With DD-PBE0 on HSE06 geometries, we obtain for Re at the Ga position in GaN (gallium(III) nitride) (charge +2, spin 1, about C3v symmetry, nucleus: Ga with 4 N at 1.93 to 2.03 Å, 3.27 Å from the atom with the most spin, mean of 3 alike) (remark: the isotropic part lacks core polarization) a ⁶⁹Ga isotropic hyperfine coupling of 30.0 MHz and an axial hyperfine coupling constant b of ⁶⁹Ga (with A∥ = a + 2b) of 3.25 MHz.